With r2SCAN+rVV10//rev-vdW-DF2, we obtain for MoF6(a) → MoF5(a) + F(a) on the Mo(321) surface with a preadsorbed fluorine density of 10.8 atoms/nm² (surface cell area 1.11 nm²) (remark: the same calculation in rev-vdW-DF2 missed its lab check on clean surfaces' barriers; it may split as it lands) an activation barrier from the adsorbed reactant of 0.19 eV.
With r2SCAN+rVV10//rev-vdW-DF2, we obtain for breakdown of Ir(CH2CHCH2)3 already adsorbed on iridium (100) into Ir(CH2CHCH2)2* and CH2CHCH2* (remark: the same calculation in rev-vdW-DF2 missed its lab check) an activation barrier from the adsorbed reactant of 0.63 eV and an energy of the transition state relative to the gas-phase reactant of -1.58 eV.
Calculations on the reaction Ru(EtCp)(dmpd)* → Ru(CH3C(CH)CHC(CH2)CH3)(EtCp)* + H* on Ru(10-15) precovered with 11.8 H per nm² (1.69 nm² cell, dmpd: 2,4-dimethylpentadienyl) with rev-vdW-DF2 (remark: this method missed its lab check on clean surfaces' barriers) yield an activation barrier from the adsorbed reactant of 0.17 eV, an energy of the transition state relative to the gas-phase reactant of -2.64 eV and an energy of the transition state less that on the clean surface, both relative to the gas of 1.17 eV.
Calculations on the reaction SiH3CH3* → SiH2CH3* + H* on Si-terminated C54-TiSi2(111) precovered with 1.7 C6H6 per nm² (1.82 nm² cell) with RPBE//rev-vdW-DF2 (remark: an adsorbed state may be short-lived; the reactant is unbound in this method, so this means little) yield an activation barrier from the adsorbed reactant of 0.14 eV.
With optB88-vdW//rev-vdW-DF2, we obtain for the reaction AlHCl2* → AlCl2* + H* on Al/Ru-terminated RuAl(110) (remark: the same calculation in rev-vdW-DF2 missed its lab check; the top lies below the separated reactants or products) an activation barrier from the adsorbed reactant of 0.05 eV and an energy of the transition state relative to the gas-phase reactant of -2.78 eV.
Calculations on the decomposition of surface-bound CH3CH2I to surface-bound CH3CHI and H on Rh(111) with 6.0 coadsorbed Cl atoms per nm² (surface cell area 1.01 nm²) with rev-vdW-DF2 (remark: this method missed its lab check on clean surfaces' barriers) yield an activation barrier from the adsorbed reactant of 0.97 eV and a reverse activation barrier from the separately adsorbed products of 0.68 eV.
With RPBE//rev-vdW-DF2, we obtain for the reaction Al(N(CH3)2)(iPr-amd)* → Al(N(CH3)2)* + iPr-amd* on Al/Cu-terminated θ-CuAl2(101) (iPr-amd: N,N'-diisopropylacetamidinate) (remark: the saddle has no imaginary mode on a rigid slab; the surface itself rearranges; the barrier may be too low, as DFT didn't follow the whole path; DFT didn't follow the whole path) an activation barrier from the adsorbed reactant of 1.62 eV.
With RPBE//rev-vdW-DF2, we obtain for Si2Cl6* → SiCl2SiCl3* + Cl* on CoSi2(111), Si-terminated, 3.6 CO nm⁻² precoverage (surface cell area 1.12 nm²) (remark: the reactant is unbound in this method, so this means little) an activation barrier from the adsorbed reactant of 1.69 eV.